Computed values

At the SevenNet-l3i5 (machine-learned potential) level, Mg2CdZn2O5 (R3m, No. 160) (R3m ordering, 10% unlike pairs) shows a relative energy vs. the R3m ordering with 40% heteroatomic pairs of 0.097 meV/atom.